Computed values

crystal	symmetry	case	method	remark	result
HfCr2In	P4/mmm	-	PBEsol+DMFT	not the ground state	computed band gap 0.00 eV
laitakarite (Bi4Se3)	-	+2.4% uniaxial strain along [11-20], other dimensions held	vdW-DF3-opt2	-	energy relative to the unstrained cell 3.409 meV/atom; uniaxial stress, positive in tension 1.745 GPa